{"formula": "Sc17Mo3TcO36", "sg": "P1", "xc": "r2SCAN", "formation energy from the elements [eV/atom]": -3.4}
{"formula": "Mg3InN", "sg": "Pm-3m", "xc": "r2SCAN", "formation energy from the elements [eV/atom]": -0.4}
{"formula": "O6 Pd1 V2", "sg": "P-1", "xc": "r2SCAN+U+rVV10", "formation energy from the elements [eV/atom]": -1.9}
{"formula": "As2 La1 Ni2", "sg": "Imm2", "xc": "r2SCAN", "formation energy from the elements [eV/atom]": -0.9}
{"formula": "Ru2VGe", "sg": "Fm-3m", "xc": "r2SCAN+rVV10", "formation energy from the elements [eV/atom]": -0.4}
{"formula": "Mo1 S4 Te2 Ti2", "sg": "R-3m", "xc": "r2SCAN+rVV10", "formation energy from the elements [eV/atom]": -1.1}
{"formula": "Cu2 Ga2 Ge1 S8 Si1", "sg": "C2", "xc": "HSE06", "formation energy from the elements [eV/atom]": -0.6}
{"formula": "α-Zr", "sg": "P63/mmc", "case": "no spin", "xc": "r2SCAN", "formation energy from the elements [eV/atom]": 0.0}
{"formula": "Sr2NiF6", "sg": "P-3", "xc": "r2SCAN+U+rVV10", "formation energy from the elements [eV/atom]": -3.6}
{"formula": "Ba2 Bi1 O6 Sc1", "sg": "Fm-3m", "xc": "r2SCAN+rVV10", "formation energy from the elements [eV/atom]": -2.8}
{"formula": "C7 Ti3 W4", "sg": "P3m1", "xc": "r2SCAN", "formation energy from the elements [eV/atom]": -0.5}
{"formula": "C1 Cl2 La1 Sc1", "sg": "P21/m", "xc": "r2SCAN", "formation energy from the elements [eV/atom]": -1.7}
{"formula": "Ta2Co3Rh3", "sg": "Im-3m", "xc": "r2SCAN", "formation energy from the elements [eV/atom]": -0.3}
{"formula": "TlLa2BiO7", "sg": "P4122", "xc": "r2SCAN", "formation energy from the elements [eV/atom]": -2.3}
{"formula": "As8 Ge1 Ti9", "sg": "P-6m2", "xc": "r2SCAN+rVV10", "formation energy from the elements [eV/atom]": -1.0}
{"formula": "Nb2 S4 Sn1 Tl1", "sg": "P-3m1", "xc": "r2SCAN+rVV10", "formation energy from the elements [eV/atom]": -1.0}